compound; space group; case; theory; remark; result
CsRbPdGe2; P-6m2; -; r2SCAN; -; calculated smallest direct gap 0.520 eV
C14H8Se2; P2_1/c; at 6 gigapascals; GW (G₀W₀@PBE); -; calculated smallest direct gap 3.492 eV
C7H4BrNO; P2_1; -; HSE06+D3; -; calculated smallest direct gap 3.647 eV
B4NP2As; P3m1; at 7.5 GPa; HSE06; -; calculated smallest direct gap 0.662 eV
Li3PSe4; Pmn21; -; HISS; -; "calculated smallest direct gap 3.411 eV; hole mass (harmonic mean over directions) 1.070 m_e"
C10H10Cl2CdN6O2; P-1; -; GW (G₀W₀@r2SCAN); -; calculated smallest direct gap 5.330 eV
Ca2Mg2SiGe; Pmc2_1; -; r2SCAN; -; calculated smallest direct gap 0.202 eV
Cs2PdO2; Immm; at the lattice parameters of Rb2PdO2; r2SCANh; -; calculated smallest direct gap 2.570 eV
LaYbH2O4; Pm; under biaxial strain of -2.4% in the (100) plane; RS-DDH; 4f levels left out; "calculated smallest direct gap 6.375 eV; median energy of the optical transitions 12.52 eV"
GaBN2; Aem2; at 4 gigapascals; HSE06; -; calculated smallest direct gap 4.527 eV
Au8SiGe3S12; P1; on the lattice of Ag8SiGe3S12; HSE06; -; calculated smallest direct gap 2.402 eV
C2N2Te2Se; Pnma; at 1 gigapascals; r2SCAN+D3(BJ); -; calculated smallest direct gap 1.327 eV